Computed values

Crystal & Space group & Case & Method & Remark & Result \\
\hline
Si(nPr)(OMe)3 adsorbed on amorphous SiO2 with 4.1 OH per nm² & - & coverage 0.69 per nm², intact & r²SCAN+rVV10 & this method missed its lab check; one small patch, and a learned potential made the glass; the surface is metastable, as it has a lower form & ΔE_ads (negative means binding) -1.42 eV \\
the gas-phase dissociative ionization e⁻ + CH2ClCH2Cl → CH2ClCH2⁺ (rearranged) + Cl + 2 e⁻ & - & parent molecule: 1,2-dichloroethane & r²SCAN-D4//ωB97X-D3(BJ) & - & thermochemical reaction threshold ΔE(0 K) 11.08 eV \\
Cr3Si & Pm-3n, cubic & randomly placed Cr atoms on Si sites, Si-site fraction 25%, overall site fraction 6.2/100 & PBEsol & - & typical nearest-neighbour Si–Si separation 3.86 Å; typical separation of Si from its nearest Cr neighbour 2.49 Å; typical nearest-neighbour Cr–Cr separation 2.23 Å \\
polar orthorhombic (Pca21) ZrO2 & - & (011) film at +3% biaxial strain, single domain, axis 1 the long one and 3 along the polarization as counted from fluorite & r²SCAN & not checked against measurements & piezoelectric modulus d33,f of a laterally clamped film along the surface normal -3.77 pm/V \\
dhcp La & - & DFT-r2SCAN optimised crystal structure & r²SCAN + SOC & the structure isn't fully relaxed; the lattice has imaginary phonons at 295 K in one or more functionals & ⟨vF⟩ 3.85 ×10⁵ m/s \\
thermal-mode ALD Mo on Mo(321) (precursor: MoF6, co-reactant: Si2H6) & - & doses: 10 Pa for 2 s then 100 Pa for 10 s, with 5 s purges & a mean-field microkinetic model on optB88-vdW//rev-vdW-DF2 (worse than guessing on published processes) & this model missed its lab check; every site acts as a step edge in the model; some by-products' volatility is assumed; near this end, the outcome rests on a by-product's vapour pressure, which is very unsure & lowest deposition temperature within the ALD window, scanned from 50 to 400 °C 50 °C \\
gaseous TiCp2 & - & name: bis(cyclopentadienyl)titanium & ωB97M-V//ωB97X-D3(BJ) & - & cation energy change on optimisation from the neutral molecule's geometry -0.16 eV \\
clean Cu(111) & - & reaction HfCl4 → HfCl3* + Cl* at a full inhibitor layer of butylamine (bound by BuNH2 → C4H10N* + ½ H2; 6.1 per nm²), 1.48 nm² supercell, gas pressure 10 Pa & transition-state theory on rev-vdW-DF2//r²SCAN+rVV10 & not checked against measurements; a product has no bond to the surface, and might desorb; an inhibitor lifts off the surface, over an unknown barrier; from a constrained structure, not a true saddle; includes a rearrangement of the surface; the inhibitors move aside, over an unknown barrier; the product can fall back, so it assumes a further step that takes 1 s; with estimated vibrations & log10 of the net rate per site in s⁻¹ at 150 °C, for this reaction in the absence of competing ones -5.2; log10 of the net rate per site in s⁻¹ at 250 °C, for this reaction in the absence of competing ones -4.5; log10 of the net rate per site in s⁻¹ at 350 °C, for this reaction in the absence of competing ones -5.4 \\
removal of one oxygen atom from an isolated TeO2(OH)2 molecule to leave TeO(OH)2 & - & - & r²SCAN-D4//ωB97X-D3(BJ) & not checked against measurements & BDE(0 K) 2.24 eV \\
gas-phase reaction InEt3 + H2O → InEt2(OH) + C2H6 & - & - & ωB97M(2)//PBE0-D3(BJ) & not checked against measurements & reaction enthalpy ΔHr at T = 298 K -82.1 kJ mol⁻¹ \\
RhCl(CO)2 adsorbed on Rh(111) with an Si precoverage of 9.9 nm⁻² & - & lateral cell area: 1.01 nm² & r²SCAN+rVV10//rev-vdW-DF2 & the same calculation in rev-vdW-DF2 missed its lab check on clean surfaces; a pose with a barely broken bond is lower; an adsorbed state may be short-lived; it may split as it lands; the slab's lower magnetic state isn't used & binding energy to the surface (negative if bound) -3.79 eV; E_ads − E_ads(clean surface), positive if weaker 0.35 eV \\
perovskite SrTiO3:Zr (1 Zr_Ti per 4 f.u.) & - & coherently strained (001) film, biaxial ε∥ = -3%, P4 symmetry, referred to pseudocubic axes with b ≥ a & LDA & not checked against measurements; for one orientation of the dopants & a 3.791 Å; unit-cell edge length b 3.791 Å; cell parameter along the c axis 4.039 Å; volume per formula unit 58.04 Å3; mean octahedron–anion–octahedron bond angle 165.2 degrees \\
a-InGaZnO4 obtained at a quenching rate of 3 K ps⁻¹ & - & O atom (bonded to 1 Ga and 2 Zn; to 1 In, 1 Ga and 2 Zn without the defect; 2.64 Å from the defect) at interstitial H (charge -1; as a hydroxyl; nearest metals Zn at 2.3 Å, Zn at 2.5 Å, In at 2.6 Å, In at 2.6 Å and Ga at 3.0 Å) & r²SCAN & not checked against measurements; a learned potential made the glass; it may ionize in a larger cell; metals trap two of the electrons, and in HSE06 such forms are almost never as stable as charge +1; without the cell's charged background, about 0.2 eV higher per unit of positive charge; with the core hole its sign may differ & initial-state contribution to the O 1s binding energy shift from the average over O atoms in the defect-free film -0.20 eV; O 1s binding energy shift in the initial-state approximation, relative to the same atom without the defect -0.19 eV \\
gas-phase dissociative ionization e⁻ + Et2S → CH3CHSCH2CH3 + H⁺ + 2 e⁻ & - & parent molecule: diethyl sulfide & ωB97M-V//ωB97X-D3(BJ) & not checked against measurements & thermochemical reaction threshold ΔE(0 K) 17.34 eV \\
an extra Ru atom in amorphous Ta2O5 & - & charge +4, Fermi level at mid-gap, mean over cells' lowest sites & DD-PBE0 on r²SCAN geometries & not checked against measurements; a learned potential made the glass & E_sol vs. isolated Ru atom -4.75 eV \\
CH2C* → CHC* + H* on the N-terminated ε-TaN(10-11) surface & - & - & optB88-vdW//rev-vdW-DF2 & the same calculation in rev-vdW-DF2 missed its lab check & ETS − EIS, with the adsorbed reactant as initial state 0.67 eV \\
ZnTe & F-43m & Cd on Zn's site, neutral, 1e20 defects/cm³ & r²SCAN + T-matrix and Boltzmann transport & this method missed its lab check; a lower structure may have been missed; this charge state may not be the stable one & mean phonon relaxation rate due to defect scattering at 0.5 THz 0.033 ns⁻¹; mean phonon relaxation rate due to defect scattering at 1 THz 2.7 ns⁻¹; mean phonon relaxation rate due to defect scattering at 1.5 THz 42 ns⁻¹; mean phonon relaxation rate due to defect scattering at 2 THz 18 ns⁻¹ \\
a-InGaZnO (In:Ga:Zn = 10:1:1) & - & In atom (bonded to 6 O; 3.97 Å from the defect) at interstitial H (charge -1; as H on metal; nearest metals In at 1.8 Å, In at 2.1 Å, In at 2.9 Å, In at 2.9 Å and In at 3.2 Å) & r²SCAN & such values missed their lab check, which had only other elements; a learned potential made the glass; usually not the lowest form at this charge & quadrupole coupling constant C_Q of ¹¹⁵In -209 MHz; asymmetry parameter η of the electric field gradient tensor 0.63 \\
COH* → CO* + H* on Al/Ir-terminated IrAl(110) & - & - & harmonic transition-state theory on r²SCAN+rVV10//rev-vdW-DF2 & the same calculation in rev-vdW-DF2 missed its lab check on barriers; the saddle is mainly another motion than the bond's breaking & log₁₀ of the forward rate constant kf (s⁻¹) at 200 °C 5.0; log₁₀ of the forward rate constant kf (s⁻¹) at 300 °C 6.5; log₁₀ of the forward rate constant kf (s⁻¹) at 400 °C 7.5; log10 of the reverse rate constant in s⁻¹ at 300 °C, per site at unit coverages -9.5 \\
the gas-phase dissociative ionization e⁻ + C2F5CH=CH2 → CH2CHCF2CF2 + F⁺ + 2 e⁻ & - & parent molecule: 3,3,4,4,4-pentafluoro-1-butene & r²SCAN-D4//ωB97X-D3(BJ) & - & thermochemical reaction threshold ΔE(0 K) 22.73 eV \\
reaction Ir(CH2CHCHCH2)(Cp)* + O* → Ir(cyclo[CCHCHCHCH])(CH2CHCHCH2)* + OH* on Ir(111) & - & - & harmonic transition-state theory on r²SCAN+rVV10//rev-vdW-DF2 & the same calculation in rev-vdW-DF2 missed its lab check on barriers; a lower path, on which other bonds change too, may exist & log10 of the site-normalized forward rate constant in s⁻¹ at unit coverages, 200 °C 4.9; log10 of the site-normalized forward rate constant in s⁻¹ at unit coverages, 300 °C 6.4; log10 of the site-normalized forward rate constant in s⁻¹ at unit coverages, 400 °C 7.5; log10 of the reverse rate constant in s⁻¹ at 300 °C, per site at unit coverages -21.6 \\
O-deficient, Nd-doped monoclinic ZrO2 (P21/c), 6.25% of cation sites holding Nd and 1.56% of O sites empty for charge neutrality & - & zero pressure, one Zr30Nd2O63 SQS & HSE06 on r²SCAN+rVV10 geometries & not checked against measurements; 4f levels left out & calculated energy gap (counting any defect levels) 4.95 eV \\
SiH2⁺ formation via neutral loss of OH from SiH2(OH)⁺ in the gas phase & - & - & ωB97M-V//ωB97X-D3(BJ) & not checked against measurements & 0 K dissociation energy 5.99 eV \\
InCu4Ca & F-43m, cubic & - & HSE06 & not checked against measurements & AFS (sum of spin-up and spin-down) 26.8 Å⁻²; ⟨vF⟩ 7.41 ×10⁵ m/s; DOS at EF 0.432 states/(eV atom) \\
SiC & F-43m, cubic & slip by 1/6[11-2] on (111), glide set, on the plane adjacent to a pre-existing intrinsic stacking fault, as in twinning & PBEsol on r²SCAN geometries & not checked against measurements & unstable SFE with respect to the perfect crystal, out-of-plane relaxation only 2895 mJ/m²; GSFE at full slip relative to the perfect crystal, out-of-plane relaxation only -24.1 mJ/m² \\
zinc-blende BP & F-43m & Cr on B's site, charge +1, 2 unpaired electrons, no free-carrier scattering, 1e20 defects/cm³ & PBEsol (partly with r²SCAN force constants) + T-matrix and Boltzmann transport & the same calculation in r2SCAN missed its lab check on dopants that give free carriers; leaves out scattering by the defect's spin or reorientation; from a small supercell, whose images affect the defect strongly & average inverse relaxation time for phonon-defect scattering at 1.5 THz (force-constant change ΔK only) 0.18 ns⁻¹; average inverse relaxation time for phonon-defect scattering at 2 THz (force-constant change ΔK only) 0.61 ns⁻¹; average inverse relaxation time for phonon-defect scattering at 3 THz (force-constant change ΔK only) 3.8 ns⁻¹; average inverse relaxation time for phonon-defect scattering at 4 THz (force-constant change ΔK only) 22 ns⁻¹; average inverse relaxation time for phonon-defect scattering at 6 THz (force-constant change ΔK only) 160 ns⁻¹; average inverse relaxation time for phonon-defect scattering at 8 THz (force-constant change ΔK only) 150 ns⁻¹ \\
intermediate in the aqueous cleavage of the Si-N bond of SiH3-NHSiH3 (a cluster model of hydrogen-rich nitride or polysilazane) by acid hydrolysis with H3O⁺ & - & 3 further explicit waters, etchant at 1 mol/L, associative path; at this point: adduct & B3LYP-D4/C-PCM & - & Si(central)–N(leaving) bond length 2.071 Å; interatomic distance between Si and O in the new bond 1.889 Å; ∠(new bond, bond to LG) 177 degrees \\
Si0.5Ge0.5(100) (2×1) reconstruction with one Cl on each atom of the dimers & - & etch step (*Si)GeCl3 + Cl2(g) → *SiCl + GeCl4(g) (Cl2 breaking the last Ge-Si back bond; once the site has reacted with 2 Cl2), one Ge at the site coordinated before the step to Cl at 2.17, 2.17 and 2.17 Å and Si at 2.52 Å, 1.22 nm² simulation cell & r²SCAN+rVV10 & not checked against measurements; includes the strain of a crowded layer; one random arrangement of the alloy & energy of reaction between the separated reactants and the separated products -3.62 eV \\
clean RuAl(110) slab & - & B atom (bonded to 3 Cl) of intact adsorbed BCl3, surface coverage 1.00 nm⁻² & RPBE ΔSCF on r²SCAN+rVV10 geometries & its lab check passed, but had no case like this; at best metastable, as a reacted form is lower & B 1s core-level binding energy (CLBE, Fermi-level reference, aligned to one measured peak) 191.74 eV \\
gas-phase reaction [BMe2(NEt2)]2 → 2 BMe2(NEt2) & - & - & CCSD(T)//PBE0-D3(BJ) & not checked against measurements & dissociation enthalpy at 298 K 26.6 kJ mol⁻¹ \\
amorphous TiO2 with 4.1 OH per nm² & - & reaction O-H* + Ru(tmm)(CO)3 → O-Ru(CO)3(tmm·H)* (Ru(tmm)(CO)3 = tricarbonyl(trimethylenemethane)ruthenium) at a full inhibitor layer of butanethiol (bound by BuSH + OH* → C4H9S* + H2O; 2.7 per nm²), 1.46 nm² cell, gas at 10 Pa & transition-state theory on HSE06-D3(BJ)//r²SCAN+rVV10 & not checked against measurements; a higher saddle may lie on the way; a surface atom is drawn up, over an unknown barrier; an unconfirmed saddle; one patch of a glass that a learned potential made; the product can fall back, so it assumes a further step that takes 1 s; with estimated vibrations & log10 of the net rate per site in s⁻¹ at 150 °C, for this reaction in the absence of competing ones -13.9; log10 of the net rate per site in s⁻¹ at 250 °C, for this reaction in the absence of competing ones -11.8; log10 of the net rate per site in s⁻¹ at 350 °C, for this reaction in the absence of competing ones -11.9 \\
gas-phase dissociation SbH2Ph⁻ → SbH2 + Ph⁻ & - & - & ωB97M-V//ωB97X-D3(BJ) & not checked against measurements; the ion is at best metastable & 0 K dissociation energy 1.30 eV \\